neodymium gallium garnet (Nd3Ga5O12): calculated and measured properties

### Debye temperature
| source | value | notes |
|---|---|---|
| r2SCAN | 514 K | calculated |
| experiment | 513 K | garnet, from elastic constants |